Calculations on GeSi4C (Cm, no. 8) with HSE06 (remark: without LO-TO splitting) yield a highest phonon wavenumber at q = 0 (without LO–TO splitting) of 747 cm^-1.
Calculations on YLu2F3Br6 (C2/m, no. 12) (+1% [001] uniaxial strain) with r²SCAN+D3(BJ) yield a maximum first-shell F–neighbour separation r_max of 2.155 angstrom and an average transverse strain of -0.400 %.
With vdW-DF-cx, we obtain for SrYCuS3 (strontium yttrium copper sulfide) (Cmcm, no. 63) a V/N of 21 Å³/atom.
Calculations on SrPtSiGe2 (Fmm2) with HSE06 yield an average DOS within approximately ±0.4 eV of the Fermi level of 0.276 states/eV per atom and an enthalpy of mixing ΔH_mix from the I4mm end members SrPtGe3 and SrPtSi3 of 9.702 meV/atom.
Calculations on Al3P2As (I-4m2) with PBEsol yield a reciprocal of the direction-averaged inverse hole effective mass of 0.306 m_e, a modulus of rigidity (Hill average) of 43.62 GPa, a modulus of elasticity (Hill average) of 111.1 GPa, a second-order elastic constant C11 of 149.2 GPa and a second-order elastic constant C12 of 34.78 GPa.
With LDA, we obtain for K2MgBr2I2 (I4/mmm, no. 139) a theoretical energy gap of 3.2 eV.
With LDA, we obtain for bismuth-I (under biaxial strain of +1.6% in the (11-20) plane, other dimensions fixed) a lowest zone-centre optic mode frequency (negative when imaginary) of 65.46 cm^-1.
With r2SCAN, we obtain for intermetallic Ti3Co (Immm, no. 71) (+1.5% shear deformation between [100] and [001]) an average distance from each atom to its closest neighbor of 2.541 angstrom, a distance from titanium to the closest atom in its first coordination shell of 2.499 angstrom and a maximum first-shell Ti–neighbour separation r_max of 3.251 angstrom.
Calculations on rubidium magnesium hydride (R-3m, no. 166) with r2SCAN yield a highest Γ-point phonon frequency of the simulation cell of 1351 cm^-1.
With AM05, we obtain for Pb5Sn2S5Se2 (R3m, no. 160) a V/N of 26 Å³/atom.
With HSE06, we obtain for AgCd2InS4 (silver cadmium indium sulfide) (I-42m, no. 121) (under biaxial strain of -4.5% in the (001) plane, other dimensions fixed) a theoretical energy gap of 2.0 eV.
Calculations on intermetallic MnCoNiMg (F-43m, no. 216) with PBEsol yield a Debye temperature Θ_D from the average sound velocity of 484.9 K.
Calculations on hexagonal gallium(III) phosphide (under biaxial strain of -2.25% in the (11-20) plane, other dimensions fixed) with r2SCAN yield an average distance from each atom to its closest neighbor of 2.317 angstrom, a distance from phosphorus to the closest atom in its first coordination shell of 2.317 angstrom and a maximum first-shell P–neighbour separation r_max of 2.329 angstrom.
With r²SCAN+rVV10, we obtain for intermetallic MgNbIrZn (F-43m, no. 216) a V/N of 16 Å³/atom.
Calculations on LiScAlBiO6 (R3, no. 146) with PBEsol yield a total (electronic + ionic) dielectric constant of 15.
Calculations on AgCuTl2S4 (I-42m) with PBEsol (remark: without LO-TO splitting) yield a highest phonon wavenumber at q = 0 (without LO–TO splitting) of 290 cm^-1.